First-principles data

According to r2SCAN+SOC, HfZr₂RuN₄ (P-6m2) has a DOS within ~0.2 eV of EF of 0.459 states/eV per atom.